DFT results

Crystal & Symmetry & Theory & P–neighbour distance averaged over the 10 closest atoms [Å] & As–neighbour distance averaged over the 10 closest atoms [Å] \\
\hline
monoclinic Ca$_{2}$Li$_{8}$AsP$_{3}$ & Pm, monoclinic & GGA-PBEsol & 2.731 & 2.762 \\